Relaxed structures from a DFT study of these cases:
- an O vacancy with 2 N in place of 2 O beside it near the interface of Al2O3 on Al0.25Ga0.75N(0001)
- an O vacancy near the interface of Al2O3 on Al0.25Ga0.75N(0001)

They can include metastable forms and reference structures, such as a clean host or a free molecule. Learned potentials proposed many of the starting structures, and made any amorphous part.

A periodic cell (Al71Ga56H4N77O76, charge -2), relaxed in r2SCAN:
284
Lattice="11.4785 0 0 -0.4415 11.47 0 -0.3357 -0.4538 23.5157" pbc="T T T"
N 3.504 0.891 0.025
N 5.586 3.182 0.049
N 8.73 2.403 0.146
N 2.533 4.005 0.121
N 10.956 4.8 0.102
N 7.851 5.498 0.066
N 0.812 10.094 0.061
N 0.364 1.686 0.19
N 4.718 6.296 0.19
N 6.932 8.598 0.184
N 6.544 0.17 0.315
N 1.744 7.086 0.271
N 10.05 7.847 0.319
N 3.964 9.337 0.257
N 9.121 10.926 0.316
Al 5.183 1.465 0.731
Ga 2.19 2.183 0.719
Ga 10.482 3.012 0.738
Ga 7.355 3.723 0.683
Ga 4.328 4.471 0.758
Ga 1.224 5.259 0.796
Ga 9.578 6.004 0.8
Ga 6.544 6.768 0.771
Al 3.496 7.579 0.834
Ga 0.362 8.356 0.845
Ga 2.576 10.627 0.757
Ga 10.962 11.342 0.796
Al 8.292 0.723 0.872
Ga 8.677 9.097 0.889
Al 5.678 9.841 0.86
N 5.172 1.395 2.673
N 2.152 2.171 2.694
N 10.515 2.972 2.693
N 7.398 3.728 2.683
N 4.315 4.495 2.719
N 1.239 5.309 2.749
N 6.522 6.803 2.726
N 3.398 7.564 2.721
N 5.663 9.898 2.744
N 2.552 10.671 2.718
N 10.947 11.374 2.741
N 8.241 0.685 2.751
N 9.612 6.017 2.755
N 0.395 8.31 2.785
N 8.726 9.095 2.805
Al 6.504 0.187 3.341
Al 3.442 0.935 3.334
Ga 0.363 1.701 3.35
Ga 8.735 2.477 3.35
Ga 5.637 3.199 3.318
Ga 2.548 3.98 3.337
Ga 4.751 6.288 3.346
Ga 3.87 9.367 3.346
Ga 10.949 4.748 3.373
Ga 7.83 5.505 3.351
Al 1.684 7.049 3.368
Ga 10.068 7.811 3.377
Ga 6.954 8.583 3.401
Ga 0.807 10.119 3.393
Ga 9.162 10.893 3.392
N 6.519 0.181 5.236
N 3.399 0.898 5.246
N 0.306 1.722 5.305
N 8.78 2.475 5.304
N 5.638 3.217 5.272
N 2.541 3.978 5.285
N 10.925 4.704 5.326
N 7.803 5.546 5.298
N 4.792 6.319 5.296
N 1.664 7.04 5.26
N 10.029 7.844 5.321
N 6.985 8.566 5.344
N 3.836 9.39 5.293
N 0.82 10.13 5.335
N 9.164 10.838 5.341
Ga 8.28 0.681 5.935
Ga 5.171 1.429 5.902
Ga 2.092 2.194 5.943
Al 10.498 2.958 5.947
Ga 7.411 3.734 5.917
Ga 4.315 4.515 5.891
Ga 1.22 5.259 5.943
Ga 9.6 6.027 5.909
Al 6.525 6.813 5.907
Ga 3.429 7.582 5.92
Ga 0.343 8.326 5.934
Al 8.725 9.085 5.94
Ga 5.631 9.869 5.923
Al 2.546 10.634 5.923
Ga 11.379 -0.082 5.964
N 5.15 1.442 7.843
N 4.262 4.508 7.824
N 9.612 6.012 7.831
N 6.527 6.82 7.778
N 8.737 9.092 7.83
N 2.556 10.61 7.816
N -0.075 -0.053 7.915
N 8.276 0.704 7.886
N 2.047 2.231 7.914
N 10.488 2.901 7.851
N 7.429 3.694 7.857
N 1.251 5.233 7.902
N 3.435 7.626 7.863
N 0.343 8.313 7.872
N 5.575 9.879 7.86
Ga 5.613 3.237 8.427
Ga 4.777 6.312 8.448
Ga 6.493 0.192 8.523
Ga 3.385 0.924 8.513
Al 0.318 1.685 8.546
Al 8.738 2.446 8.477
Al 2.563 3.978 8.475
Ga 10.902 4.73 8.493
Ga 7.83 5.539 8.467
Ga 1.681 7.056 8.509
Ga 10.048 7.782 8.508
Ga 6.943 8.612 8.492
Al 3.848 9.382 8.473
Ga 0.794 10.092 8.532
Ga 9.176 10.874 8.525
N 8.762 2.462 10.361
N 5.563 3.271 10.352
N 2.635 3.985 10.376
N 10.893 4.7 10.429
N 7.806 5.534 10.364
N 4.782 6.293 10.352
N 10.055 7.738 10.433
N 6.902 8.735 10.408
N 3.831 9.424 10.36
N 6.437 0.224 10.474
N 3.346 0.895 10.475
N 0.288 1.669 10.489
N 1.7 7.04 10.473
N 0.83 10.042 10.481
N 9.191 10.87 10.464
Ga 7.363 3.739 10.858
Ga 1.224 5.214 10.894
Ga 5.101 1.523 11.038
Al 10.465 2.947 11.016
Al 4.362 4.579 10.97
Ga 3.51 7.603 10.976
Ga 8.727 9.078 11.012
Al 5.559 9.932 11.024
Ga 8.263 0.684 11.14
Ga 2.064 2.238 11.068
Ga 0.32 8.251 11.137
Al 2.523 10.6 11.101
Ga -0.089 -0.21 11.196
Ga 9.518 5.981 11.221
Ga 6.517 6.863 11.234
H 8.278 0.625 12.668
O 7.247 3.45 12.705
O 4.67 4.761 12.732
O 1.2 5.046 12.727
O 5.183 9.961 12.745
O 10.434 3.165 12.808
O 3.917 7.489 12.794
O 9.039 8.709 12.799
O 4.69 2.031 12.851
O 2.494 10.797 12.884
O 1.841 2.459 12.974
O 0.242 7.873 13.02
O -0.308 10.632 12.971
N 8.943 5.769 13.078
Al 7.891 7.401 13.289
Al 8.834 3.834 13.435
Al 5.647 3.407 13.621
Al 0.519 3.631 13.694
Al 3.937 6.011 13.806
Al 0.804 6.4 13.808
Al 5.178 8.412 13.811
Al 4.04 10.85 13.88
Al 3.267 2.19 13.997
Al 10.471 9.051 13.963
Al 1.063 11.09 14.15
N 6.902 8.406 14.533
O 8.677 1.263 14.673
O -0.294 5.288 14.653
O 2.369 6.23 14.676
O 5.569 0.428 14.812
O 4.058 3.585 14.828
O 4.099 9.379 14.91
O 3.151 0.66 14.952
O 0.424 0.781 15.013
Al 9.393 5.806 14.963
O 5.021 6.68 14.968
O 6.575 2.996 15.107
O 9.051 3.98 15.142
O 9.939 7.583 15.098
O 9.462 10.162 15.056
Al 10.107 0.442 15.224
O 0.819 9.645 15.162
Al 7.091 1.147 15.36
O 0.927 3.309 15.417
Al 7.923 9.488 15.64
O 7.551 5.832 15.661
Al 6.514 7.23 15.938
Al 7.51 4.108 16.202
Al 4.597 0.776 16.352
Al -0.054 4.705 16.368
Al 2.392 6.353 16.447
O 7.21 10.901 16.377
Al 0.566 1.872 16.523
Al 4.4 3.874 16.557
Al 4.031 9.057 16.605
O 10.367 1.201 16.81
O 2.531 8.095 16.823
Al 1.029 9.15 16.807
O 9.809 5.737 16.891
Al 9.703 7.552 16.93
O 8.038 8.2 16.902
O 6.222 1.36 17.021
O 0.816 6.055 16.99
O 3.861 2.273 17.114
O 5.325 7.962 17.212
O 5.946 4.405 17.274
O 3.321 5.116 17.312
O 3.981 10.699 17.328
O -0.601 8.816 17.385
O -0.204 3.371 17.551
O 8.515 3.696 17.702
Al 7.204 0.236 17.858
Al 9.624 2.35 17.918
O 1.554 1.317 17.99
O 1.625 9.836 18.407
O 8.503 1.07 18.623
Al 9.092 5.248 18.553
Al 3.26 2.233 18.77
O 9.752 7.171 18.929
Al 5.1 7.586 18.923
Al 10.297 9.204 19.035
Al 1.542 -0.073 19.127
Al 5.899 4.547 19.06
O 5.927 10.724 19.093
O 2.107 3.59 19.211
Al 2.944 5.218 19.23
Al 4.116 10.599 19.222
O -0.604 10.926 19.242
Al 0.276 3.355 19.326
O 4.666 5.935 19.343
O 3.79 8.749 19.289
O 8.71 10.024 19.27
O 1.724 6.575 19.404
O 3.422 0.554 19.503
O 10.552 2.061 19.488
O 4.779 3.201 19.545
O 10.661 4.849 19.514
Al 1.991 8.378 19.537
Al 9.854 0.386 19.557
O 7.54 5.134 19.589
Al -0.146 6.585 19.696
Al 7.118 9.611 19.715
O 6.52 8.01 19.805
O 0.169 8.445 19.998
O 1.61 -0.331 21.049
O 6.713 2 21.229
O 0.551 3.51 21.222
O 3.048 5.034 21.179
O 4.02 10.554 21.211
O 9.294 0.535 21.293
Al 5.221 2.858 21.403
O 5.802 4.676 21.431
O 2.089 8.604 21.364
O 3.417 2.213 21.465
O 8.938 3.768 21.474
Al 7.597 5.048 21.504
O 10.845 6.291 21.469
O 7.226 9.682 21.498
Al 3.207 0.391 21.552
O 8.03 6.843 21.613
O 4.844 7.566 21.611
O 10.028 9.196 21.624
Al 0.501 9.519 21.623
Al 10.601 4.467 21.687
Al 6.638 7.994 21.747
Al 8.337 2.039 21.76
Al 2.243 3.555 21.75
Al 4.475 5.819 21.827
Al 3.706 8.939 21.904
Al 9.644 7.459 22.003
Al 8.748 10.395 22.007
H 0.026 1.21 22.684
H 6.231 -0.302 22.805
H 1.371 6.653 22.765

A periodic cell (Al71Ga56H4N77O76, charge -2), relaxed in r2SCAN:
284
Lattice="11.4785 0 0 -0.4415 11.47 0 -0.3357 -0.4538 23.5157" pbc="T T T"
N 3.49 0.886 0.019
N 5.576 3.179 0.048
N 2.526 4.003 0.118
N 10.946 4.796 0.107
N 7.84 5.494 0.07
N 0.801 10.091 0.058
N 0.353 1.684 0.191
N 8.721 2.399 0.151
N 4.706 6.291 0.197
N 6.919 8.594 0.189
N 6.532 0.167 0.315
N 1.734 7.084 0.275
N 10.037 7.846 0.325
N 3.951 9.333 0.257
N 9.108 10.923 0.321
Al 5.169 1.461 0.729
Ga 2.18 2.182 0.717
Ga 10.473 3.01 0.743
Ga 7.345 3.719 0.687
Ga 4.317 4.467 0.763
Ga 1.215 5.255 0.798
Ga 9.569 6.001 0.804
Ga 6.533 6.763 0.776
Al 3.485 7.577 0.838
Ga 0.35 8.354 0.847
Ga 2.563 10.624 0.756
Ga 10.951 11.339 0.795
Al 8.28 0.72 0.876
Ga 8.664 9.093 0.895
Al 5.664 9.839 0.862
N 5.16 1.396 2.671
N 2.143 2.173 2.695
N 10.506 2.973 2.696
N 7.387 3.729 2.684
N 4.304 4.495 2.722
N 6.511 6.801 2.73
N 3.387 7.563 2.725
N 5.65 9.898 2.745
N 2.541 10.672 2.718
N 10.938 11.375 2.74
N 8.229 0.686 2.753
N 1.23 5.308 2.752
N 9.602 6.016 2.759
N 0.385 8.309 2.788
N 8.715 9.094 2.81
Al 6.492 0.189 3.341
Al 3.431 0.936 3.335
Ga 5.626 3.199 3.319
Ga 2.538 3.981 3.345
Ga 3.858 9.367 3.347
Ga 0.354 1.702 3.35
Ga 8.725 2.479 3.35
Ga 10.941 4.75 3.378
Ga 7.82 5.506 3.356
Ga 4.74 6.287 3.352
Al 1.674 7.048 3.373
Ga 10.059 7.81 3.38
Ga 6.941 8.583 3.402
Ga 0.797 10.118 3.394
Ga 9.152 10.895 3.39
N 6.506 0.187 5.236
N 3.388 0.901 5.248
N 0.298 1.727 5.304
N 8.772 2.482 5.301
N 5.628 3.223 5.271
N 2.532 3.983 5.295
N 10.917 4.708 5.332
N 7.794 5.551 5.302
N 4.781 6.321 5.302
N 1.655 7.04 5.267
N 10.021 7.845 5.324
N 6.974 8.569 5.345
N 3.823 9.391 5.293
N 0.811 10.131 5.336
N 9.157 10.843 5.337
Ga 8.272 0.689 5.926
Ga 5.159 1.44 5.902
Ga 2.082 2.199 5.949
Al 10.489 2.963 5.95
Ga 7.401 3.738 5.919
Ga 4.308 4.517 5.904
Ga 9.59 6.029 5.92
Al 6.514 6.815 5.912
Ga 3.418 7.583 5.926
Ga 0.335 8.328 5.94
Al 8.717 9.089 5.933
Ga 5.618 9.873 5.917
Al 2.536 10.637 5.925
Ga 11.373 -0.076 5.961
Ga 1.209 5.262 5.958
N 5.138 1.461 7.843
N 4.259 4.512 7.838
N 9.599 6.015 7.843
N 6.514 6.826 7.784
N 8.731 9.101 7.817
N 2.547 10.615 7.82
N -0.078 -0.043 7.91
N 8.271 0.716 7.875
N 2.038 2.239 7.92
N 10.479 2.907 7.851
N 7.422 3.7 7.856
N 1.239 5.237 7.923
N 3.425 7.629 7.871
N 0.339 8.315 7.879
N 5.559 9.888 7.853
Ga 6.485 0.207 8.49
Ga 3.377 0.933 8.513
Al 8.73 2.459 8.478
Ga 5.619 3.249 8.453
Al 2.559 3.982 8.489
Ga 10.883 4.728 8.516
Ga 7.813 5.538 8.482
Ga 4.766 6.317 8.461
Ga 1.675 7.06 8.525
Ga 10.037 7.79 8.509
Ga 6.936 8.623 8.475
Al 3.835 9.384 8.473
Ga 0.783 10.099 8.533
Ga 9.172 10.883 8.503
Al 0.307 1.695 8.552
N 6.434 0.25 10.433
N 8.759 2.469 10.359
N 5.586 3.284 10.383
N 2.638 3.988 10.391
N 7.774 5.539 10.373
N 4.764 6.298 10.369
N 10.039 7.761 10.427
N 6.894 8.77 10.384
N 3.822 9.425 10.369
N 9.192 10.89 10.437
N 3.342 0.9 10.475
N 0.28 1.68 10.495
N 10.869 4.692 10.456
N 1.7 7.043 10.501
N 0.818 10.05 10.483
Ga 7.398 3.754 10.946
Ga 1.209 5.207 10.894
Ga 5.1 1.534 11.029
Al 4.371 4.579 10.99
Ga 3.515 7.606 11.005
Ga 8.721 9.104 10.989
Al 5.555 9.974 10.97
Ga 8.256 0.689 11.072
Ga 2.055 2.242 11.074
Al 10.441 2.944 11.059
Ga 0.302 8.254 11.133
Al 2.509 10.61 11.096
Ga -0.098 -0.195 11.192
Ga 9.485 5.994 11.247
Ga 6.507 6.891 11.237
H 8.258 0.595 12.601
O 1.123 5.006 12.712
O 5.182 10.121 12.7
O 7.292 3.282 12.757
O 4.709 4.741 12.757
O 4.042 7.512 12.845
O 8.967 8.87 12.807
O 4.688 1.976 12.861
O 10.392 2.974 12.881
O 2.462 10.798 12.88
O 1.831 2.449 12.982
N 8.892 5.988 13.007
O 0.219 7.878 13.011
O -0.34 10.655 12.98
Al 7.878 7.504 13.259
Al 5.665 3.352 13.649
Al 0.468 3.61 13.704
Al 5.218 8.622 13.686
Al 8.758 2.913 13.778
Al 4.002 6.016 13.836
Al 0.76 6.379 13.79
Al 3.993 10.95 13.886
Al 3.254 2.18 13.993
Al 10.443 9.036 13.952
Al 1.042 11.061 14.142
O 8.704 1.296 14.608
O -0.344 5.25 14.615
O 2.37 6.224 14.582
N 6.81 8.369 14.565
O 4.126 3.491 14.841
Al 9.328 5.724 14.755
O 5.576 0.44 14.851
O 3.166 0.642 14.944
O 4.116 9.422 14.866
O 0.436 0.755 15.046
O 6.69 2.93 15.114
O 9.067 3.931 15.145
O 9.912 7.563 15.055
O 9.422 10.149 15.074
Al 10.15 0.395 15.242
O 4.929 6.313 15.249
O 0.786 9.62 15.151
Al 7.084 1.096 15.437
O 0.912 3.305 15.415
O 7.576 5.813 15.647
Al 7.888 9.45 15.672
Al 6.422 7.123 15.919
Al 7.534 4.12 16.237
Al 4.584 0.799 16.383
Al -0.098 4.747 16.364
Al 2.45 6.348 16.362
O 7.258 10.965 16.351
Al 0.561 1.898 16.533
Al 4.393 3.925 16.552
Al 4.038 9.076 16.565
O 10.32 1.263 16.765
Al 9.691 7.509 16.85
O 2.564 8.093 16.76
Al 1.02 9.08 16.783
O 9.819 5.718 16.932
O 0.837 6.113 16.852
O 8.044 8.195 16.918
O 6.219 1.346 17.07
O 3.861 2.298 17.127
O 5.329 7.993 17.2
O 5.959 4.38 17.285
O 3.272 5.095 17.325
O 3.98 10.701 17.322
O 10.868 8.751 17.372
O -0.192 3.394 17.566
O 8.516 3.698 17.735
Al 7.214 0.228 17.896
Al 9.632 2.368 17.948
O 1.539 1.302 17.972
O 1.614 9.801 18.378
O 8.519 1.067 18.634
Al 9.094 5.272 18.583
Al 3.278 2.238 18.789
Al 5.084 7.582 18.904
O 9.73 7.162 18.992
Al 10.269 9.156 19.01
Al 1.53 -0.098 19.092
Al 5.895 4.539 19.072
O 5.925 10.693 19.087
O 2.108 3.575 19.236
Al 2.922 5.221 19.216
Al 4.106 10.582 19.219
O -0.618 10.895 19.195
Al 0.281 3.353 19.343
O 4.653 5.927 19.319
O 3.774 8.737 19.289
O 8.695 10.013 19.26
O 1.688 6.566 19.381
O 3.414 0.541 19.488
O 10.574 2.039 19.489
Al 1.972 8.368 19.535
Al 9.863 0.366 19.564
O 4.787 3.187 19.559
O 10.658 4.841 19.55
O 7.53 5.132 19.604
Al -0.165 6.587 19.734
Al 7.114 9.578 19.718
O 6.5 7.988 19.806
O 0.155 8.447 20.004
O 1.594 -0.344 21.025
O 6.707 1.986 21.235
O 0.543 3.498 21.236
O 3.034 5.04 21.175
O 4.006 10.544 21.204
O 9.292 0.525 21.295
Al 5.218 2.848 21.415
O 5.788 4.673 21.435
O 2.077 8.591 21.362
Al 3.189 0.381 21.542
O 3.408 2.203 21.459
O 8.929 3.759 21.48
Al 7.586 5.042 21.513
O 10.845 6.29 21.5
O 7.217 9.667 21.498
O 8.017 6.836 21.624
O 4.83 7.558 21.616
O 10.013 9.193 21.631
Al 0.485 9.512 21.617
Al 2.238 3.552 21.744
Al 10.593 4.463 21.691
Al 8.331 2.031 21.767
Al 4.461 5.813 21.836
Al 6.622 7.982 21.754
Al 3.692 8.931 21.904
Al 9.63 7.456 22.008
Al 8.734 10.387 22.013
H 0.014 1.211 22.685
H 6.22 -0.305 22.805
H 1.358 6.651 22.77

A periodic cell (Al71Ga56H4N77O76, charge -2), relaxed in r2SCAN:
284
Lattice="11.4785 0 0 -0.4415 11.47 0 -0.3357 -0.4538 23.5157" pbc="T T T"
N 3.501 0.888 0.017
N 5.583 3.18 0.043
N 8.728 2.401 0.146
N 2.534 4.003 0.119
N 10.954 4.798 0.1
N 7.848 5.496 0.066
N 0.81 10.091 0.055
N 0.363 1.685 0.188
N 4.716 6.293 0.197
N 6.929 8.596 0.184
N 6.542 0.169 0.312
N 1.743 7.085 0.272
N 10.047 7.847 0.319
N 3.961 9.334 0.255
N 9.118 10.924 0.318
Al 5.18 1.462 0.728
Ga 2.188 2.182 0.718
Ga 10.481 3.012 0.739
Ga 7.353 3.722 0.685
Ga 4.326 4.468 0.763
Ga 1.222 5.257 0.796
Ga 9.578 6.003 0.8
Ga 6.543 6.766 0.775
Al 3.494 7.578 0.838
Ga 0.359 8.355 0.844
Ga 2.573 10.626 0.754
Ga 10.961 11.341 0.794
Al 8.29 0.723 0.873
Ga 8.675 9.095 0.892
Al 5.675 9.841 0.859
N 5.171 1.398 2.669
N 2.153 2.174 2.693
N 10.516 2.975 2.693
N 7.397 3.73 2.681
N 4.314 4.496 2.72
N 1.239 5.309 2.748
N 6.522 6.804 2.727
N 3.397 7.565 2.723
N 5.662 9.9 2.742
N 2.552 10.675 2.714
N 10.948 11.378 2.738
N 8.24 0.688 2.75
N 9.612 6.018 2.754
N 0.395 8.312 2.784
N 8.726 9.097 2.806
Al 6.503 0.191 3.34
Al 3.442 0.938 3.334
Ga 0.364 1.705 3.35
Ga 5.637 3.201 3.321
Ga 2.548 3.982 3.342
Ga 4.751 6.289 3.35
Ga 3.869 9.369 3.345
Ga 8.735 2.481 3.35
Ga 10.949 4.751 3.376
Ga 7.831 5.507 3.354
Al 1.683 7.05 3.37
Ga 10.068 7.811 3.377
Ga 6.952 8.585 3.4
Ga 0.807 10.122 3.39
Ga 9.163 10.897 3.389
N 6.518 0.189 5.235
N 3.402 0.905 5.247
N 0.31 1.731 5.303
N 8.782 2.484 5.302
N 5.641 3.223 5.272
N 2.543 3.985 5.29
N 10.925 4.71 5.328
N 7.805 5.552 5.299
N 4.793 6.322 5.298
N 1.665 7.042 5.262
N 10.031 7.847 5.32
N 6.986 8.571 5.341
N 3.835 9.394 5.29
N 0.823 10.136 5.331
N 9.168 10.847 5.336
Ga 8.282 0.691 5.931
Ga 5.173 1.44 5.907
Ga 2.095 2.201 5.949
Ga 7.413 3.742 5.922
Ga 4.32 4.518 5.901
Ga 9.601 6.031 5.919
Al 6.526 6.817 5.908
Ga 3.429 7.586 5.921
Ga 0.345 8.333 5.932
Al 8.728 9.093 5.932
Ga 5.631 9.876 5.918
Al 2.548 10.641 5.923
Ga 11.385 -0.073 5.96
Al 10.5 2.965 5.95
Ga 1.219 5.263 5.952
N 5.155 1.459 7.85
N 4.271 4.512 7.834
N 9.61 6.018 7.843
N 6.527 6.83 7.777
N 8.744 9.107 7.815
N 2.561 10.622 7.815
N -0.063 -0.037 7.908
N 8.279 0.718 7.881
N 2.051 2.242 7.918
N 10.491 2.91 7.852
N 7.435 3.705 7.859
N 1.248 5.236 7.913
N 3.436 7.632 7.862
N 0.349 8.324 7.867
N 5.575 9.888 7.851
Ga 6.496 0.199 8.51
Ga 3.39 0.936 8.516
Al 8.742 2.462 8.48
Ga 5.631 3.25 8.453
Al 2.57 3.986 8.485
Ga 10.895 4.733 8.517
Ga 7.823 5.547 8.486
Ga 4.779 6.32 8.453
Ga 1.68 7.062 8.506
Ga 10.052 7.795 8.501
Ga 6.95 8.623 8.477
Al 3.85 9.39 8.467
Ga 0.799 10.104 8.532
Ga 9.187 10.89 8.502
Al 0.322 1.7 8.553
N 8.771 2.473 10.362
N 5.6 3.286 10.383
N 2.647 3.994 10.387
N 7.781 5.553 10.379
N 4.773 6.301 10.355
N 10.058 7.768 10.417
N 6.921 8.761 10.385
N 3.836 9.432 10.353
N 9.214 10.903 10.434
N 6.444 0.229 10.46
N 3.358 0.908 10.479
N 0.297 1.69 10.498
N 10.879 4.7 10.461
N 1.692 7.044 10.468
N 0.838 10.058 10.484
Ga 7.412 3.764 10.938
Ga 1.219 5.217 10.891
Ga 5.118 1.535 11.034
Al 4.381 4.586 10.981
Ga 3.5 7.611 10.965
Ga 8.748 9.115 10.974
Al 5.57 9.935 11.006
Ga 8.27 0.69 11.076
Ga 2.072 2.25 11.077
Al 10.455 2.951 11.059
Ga 0.318 8.261 11.125
Al 2.533 10.612 11.099
Ga -0.073 -0.185 11.197
Ga 9.493 6.013 11.245
Ga 6.503 6.9 11.255
H 8.285 0.612 12.606
O 1.168 5.028 12.72
O 5.2 9.97 12.728
O 7.318 3.316 12.756
O 4.703 4.749 12.754
O 3.88 7.503 12.784
O 9.036 8.912 12.788
O 4.722 2.009 12.861
O 10.416 2.994 12.883
O 2.513 10.81 12.884
O 1.862 2.464 12.995
N 8.9 6.044 13.003
O 0.258 7.899 13.011
O -0.286 10.692 12.988
Al 7.919 7.582 13.262
Al 5.69 3.378 13.637
Al 0.497 3.624 13.704
Al 8.777 2.927 13.775
Al 3.945 6.032 13.785
Al 0.781 6.398 13.792
Al 5.197 8.403 13.777
Al 4.064 10.839 13.865
Al 3.299 2.179 13.989
Al 10.495 9.07 13.95
Al 1.096 11.102 14.16
O 8.723 1.315 14.606
O -0.334 5.28 14.611
N 6.904 8.475 14.554
Al 9.332 5.758 14.746
O 2.367 6.199 14.654
O 5.587 0.405 14.826
O 4.147 3.526 14.853
O 5.039 6.717 14.928
O 4.104 9.37 14.886
O 3.169 0.658 14.96
O 0.461 0.782 15.061
O 6.704 2.928 15.103
O 9.075 3.96 15.135
O 9.948 7.59 15.064
O 9.483 10.18 15.077
Al 10.176 0.425 15.24
O 0.823 9.652 15.16
Al 7.087 1.094 15.42
O 0.894 3.327 15.428
O 7.546 5.825 15.635
Al 7.946 9.509 15.662
Al 6.53 7.24 15.909
Al 7.533 4.134 16.222
Al 4.569 0.758 16.357
Al -0.14 4.732 16.355
Al 2.364 6.334 16.424
O 7.302 11.005 16.358
Al 0.562 1.91 16.548
Al 4.375 3.859 16.585
Al 4.028 9.032 16.575
O 10.325 1.26 16.779
O 2.53 8.075 16.801
Al 1.025 9.127 16.798
O 9.781 5.726 16.912
O 0.779 6.069 16.945
Al 9.712 7.523 16.857
O 8.056 8.215 16.903
O 6.194 1.336 17.047
O 3.839 2.257 17.132
O 5.334 7.956 17.196
O 5.941 4.379 17.261
O 3.298 5.108 17.302
O 3.977 10.671 17.314
O 10.876 8.779 17.376
O -0.215 3.391 17.568
O 8.504 3.699 17.723
Al 7.209 0.249 17.892
O 1.528 1.32 18.007
Al 9.625 2.372 17.953
O 1.624 9.823 18.395
O 8.507 1.084 18.647
Al 9.09 5.275 18.571
Al 3.265 2.227 18.799
Al 5.099 7.574 18.906
O 9.741 7.17 18.968
Al 10.275 9.165 19.019
Al 1.529 -0.088 19.117
Al 5.9 4.538 19.055
O 5.925 10.7 19.077
O 2.111 3.589 19.217
Al 2.937 5.22 19.229
Al 4.106 10.576 19.208
O -0.616 10.902 19.216
Al 0.281 3.356 19.337
O 4.663 5.922 19.319
O 3.786 8.73 19.279
O 8.696 10.021 19.25
O 1.712 6.567 19.389
O 3.42 0.536 19.493
O 10.568 2.048 19.496
O 4.787 3.191 19.545
O 10.654 4.845 19.54
Al 1.984 8.37 19.532
Al 9.859 0.374 19.565
O 7.529 5.137 19.593
Al -0.153 6.585 19.712
Al 7.116 9.591 19.715
O 6.513 7.995 19.802
O 0.167 8.444 19.997
O 1.602 -0.339 21.036
O 6.712 1.99 21.227
O 0.553 3.507 21.226
O 3.047 5.035 21.176
O 4.015 10.541 21.201
O 9.293 0.526 21.295
O 3.412 2.206 21.448
Al 5.224 2.852 21.411
O 5.796 4.671 21.433
O 2.087 8.595 21.359
Al 3.202 0.38 21.544
O 8.933 3.763 21.473
Al 7.591 5.044 21.509
O 10.852 6.293 21.485
O 7.223 9.672 21.494
O 8.026 6.837 21.616
O 4.84 7.556 21.61
O 10.02 9.193 21.619
Al 0.495 9.511 21.616
Al 10.598 4.467 21.684
Al 6.633 7.985 21.75
Al 8.335 2.035 21.762
Al 2.244 3.553 21.75
Al 4.472 5.813 21.839
Al 3.702 8.93 21.903
Al 9.64 7.456 22.002
Al 8.742 10.389 22.012
H 0.024 1.212 22.682
H 6.23 -0.303 22.802
H 1.368 6.652 22.767
